Calculated properties

Crystal; Symmetry; Functional; Result
orthorhombic In2Ba4O7; Cmcm; r2SCAN+rVV10; D_calc 6.10 g/cm³
tetragonal PdIrNi4; P4/mmm; r2SCAN; "absolute value of the spin moment μS at the Ni site (SOC included) 0.83 μ_B; absolute value of the spin moment μS at the Ir site (SOC included) 0.54 μ_B; absolute value of the spin moment μS at the Pd site (SOC included) 0.22 μ_B; total spin magnetic moment with spin-orbit coupling 3.79 μB per formula unit"
cubic GaZnPdSc; F-43m; r2SCAN; "lightness (L*) 80; colour parameter a* 1; color parameter b* 19; C*ab 19"
orthorhombic PdRaF4; Cmc21; r2SCAN; "formation energy relative to the convex hull 0.0 meV/atom; crystal binding energy relative to isolated atoms 4.28 eV per atom; D_calc 6.67 g/cm³; ΔHf (incl. SOC) -2.768 eV per atom"
rhombohedral FeY2B; R3m; r2SCAN+rVV10; "electric field gradient Vzz at Fe 0.16 ×10²¹ V/m²; Fe-site field-gradient asymmetry parameter 0.00; electric field gradient Vzz at B 1.01 ×10²¹ V/m²; B-site field-gradient asymmetry parameter 0.00; modulus of the boron nuclear quadrupole coupling e²Qq/h 0.992 MHz; position of the highest-frequency peak in the boron NQR spectrum 0.496 MHz"
monoclinic NpTlNaS3; P21/m; r2SCAN+rVV10; atomic volume 25.0 Å³/atom
Ba3Pt4Sb4; Immm; r2SCAN+rVV10; "minimum Pt–Sb interatomic distance 2.63 Å; minimum Ba–Pt interatomic distance 3.41 Å; minimum Ba–Sb interatomic distance 3.51 Å"
monoclinic Sn3P4O14; P21/c; HSE06; "calculated direct gap Eg^dir 4.86 eV; calculated band gap in the presence of spin-orbit coupling 4.80 eV; calculated spin-orbit-corrected direct band-gap energy 4.86 eV"